Computed values

We ran detailed balance with unit sticking on optB88-vdW//rev-vdW-DF2 on Zn(C2H5)(hfac) adsorbed on Ru(0001) (hfac: hexafluoroacetylacetonate) (remark: the same calculation in rev-vdW-DF2 missed its lab check on binding energies) and found that its log10(k$_d$/s⁻¹) for desorption at 200 °C is -12.0, its log10(k$_d$/s⁻¹) for desorption at 300 °C is -6.5 and its log10(k$_d$/s⁻¹) for desorption at 400 °C is -2.6.